Calculated properties

At the r2SCAN, with independent particles level, LuIn₂Sn (P4/mmm, tetragonal) shows an extinction coefficient k of the film at 365 nm of 3.17 and a 365 nm refractive index (RI) of the film of 1.64.
At the r2SCAN, with independent particles level, Fe7Co (Im-3m) shows an extinction coefficient k of the film at 365 nm of 2.88 and a 365 nm refractive index (RI) of the film of 2.90.
At the r2SCAN, with independent particles level, SrPd₄Sb₂ (P4₂/mnm, tetragonal) shows an extinction coefficient k of the film at 365 nm of 1.87 and a 365 nm refractive index (RI) of the film of 1.71.
At the r2SCAN, with independent particles level, ScPdZn (Cmcm, orthorhombic) shows an extinction coefficient k of the film at 365 nm of 1.99 and a 365 nm refractive index (RI) of the film of 2.31.
At the r2SCAN, with independent particles level, Pr₂Zn₇Al (P4̄m2, tetragonal) shows an extinction coefficient k of the film at 365 nm of 2.67 and a 365 nm refractive index (RI) of the film of 2.57.
According to r2SCAN, with independent particles, PrMgPb (I4/mmm, tetragonal) has an extinction coefficient k of the film at 365 nm of 2.87 and a 365 nm refractive index (RI) of the film of 3.07.
According to r2SCAN+rVV10 with the gap of HSE06, with independent particles, VSe₂ (P6̄m2, hexagonal) has an extinction coefficient k of the film at 365 nm of 1.49 and a 365 nm refractive index (RI) of the film of 3.73.
According to r2SCAN with the gap of HSE06, with independent particles, MoF₃ (R3̄c, rhombohedral) has an extinction coefficient k of the film at 365 nm of 0.00 and a 365 nm refractive index (RI) of the film of 1.77.
At the r2SCAN+U with the gap of HSE06, with independent particles level, YMo₁₆O₄₄ (P1, triclinic) shows an extinction coefficient k of the film at 365 nm of 0.27 and a 365 nm refractive index (RI) of the film of 2.20.
According to r2SCAN with the gap of HSE06, with independent particles, Cs3MnH5 (I4/mcm) has an extinction coefficient k of the film at 365 nm of 0.00 and a 365 nm refractive index (RI) of the film of 1.92.
At the r2SCAN+U with the gap of HSE06, with independent particles level, Gd₂Mo₄O₁₅ (P1̄, triclinic) shows an extinction coefficient k of the film at 365 nm of 0.00 and a 365 nm refractive index (RI) of the film of 2.27.
At the r2SCAN, with independent particles level, Mg₈Ga (I4/mmm, tetragonal) shows an extinction coefficient k of the film at 365 nm of 3.37 and a 365 nm refractive index (RI) of the film of 0.35.
According to r2SCAN+U with the gap of HSE06, with independent particles, BiScCr2O8 (F222) has an extinction coefficient k of the film at 365 nm of 0.24 and a 365 nm refractive index (RI) of the film of 2.50.
At the r2SCAN, with independent particles level, Sc5N4 (R-3m) shows an extinction coefficient k of the film at 365 nm of 0.88 and a 365 nm refractive index (RI) of the film of 2.77.
According to r2SCAN with the gap of HSE06, with independent particles, SrCaYRuO₆ (Pc, monoclinic) has an extinction coefficient k of the film at 365 nm of 0.44 and a 365 nm refractive index (RI) of the film of 2.38.
At the r2SCAN, with independent particles level, Ti₃SiC₂ (P6₃/mmc, hexagonal) shows an extinction coefficient k of the film at 365 nm of 2.51 and a 365 nm refractive index (RI) of the film of 2.71.
At the r2SCAN, with independent particles level, FeNiAs₄ (P2/m, monoclinic) shows an extinction coefficient k of the film at 365 nm of 3.09 and a 365 nm refractive index (RI) of the film of 3.63.
According to r2SCAN+U with the gap of HSE06, with independent particles, NaNi(SO₄)F (C2/c, monoclinic) has an extinction coefficient k of the film at 365 nm of 0.00 and a 365 nm refractive index (RI) of the film of 1.65.
At the r2SCAN, with independent particles level, Rb2Cr3Te6 (C2/m) shows an extinction coefficient k of the film at 365 nm of 1.34 and a 365 nm refractive index (RI) of the film of 2.63.
At the r2SCAN, with independent particles level, La2GaSi (P21/m) shows an extinction coefficient k of the film at 365 nm of 2.53 and a 365 nm refractive index (RI) of the film of 2.21.
According to r2SCAN, with independent particles, CsBaBi₂ (P4/mmm, tetragonal) has an extinction coefficient k of the film at 365 nm of 1.57 and a 365 nm refractive index (RI) of the film of 2.63.
At the r2SCAN, with independent particles level, BaPtBi (P6̄m2, hexagonal) shows an extinction coefficient k of the film at 365 nm of 1.78 and a 365 nm refractive index (RI) of the film of 2.62.
According to r2SCAN, with independent particles, Cu₃Ir₄O₁₂ (Im3̄, cubic) has an extinction coefficient k of the film at 365 nm of 1.21 and a 365 nm refractive index (RI) of the film of 2.40.
At the r2SCAN, with independent particles level, SrIn₂ (P6₃/mmc, hexagonal) shows an extinction coefficient k of the film at 365 nm of 3.02 and a 365 nm refractive index (RI) of the film of 1.71.